Computed values

When C at a vacancy of Pd near Pd on Al's site in Pd2Al3 in P-3m1 (replacing one 2d Al atom) is calculated with DFT (r2SCAN), the distance from the C defect atom to the nearest Pd site of the perfect lattice is 1.00 Å.